Computed values

Formula; Symmetry; System; Method; Bader charge of O (ground state) [e]; Change in the Bader charge of O (from the perfect crystal) [e]
monoclinic HfO2; P21/c; Al on Hf's site next to W on Hf's site, charge +1, atom: O with 1 W at 1.90 Å, 2 Hf at 2.14 to 2.20 Å and 1 O at 2.42 Å, 1.9 Å from the defect; r2SCAN; -1.17; 0.18